When amorphous Hf39Al32Zr29 oxide is calculated with r2SCAN+rVV10 (remark: a learned potential made the glass), the mass density (ρ) is 6.63 g/cc.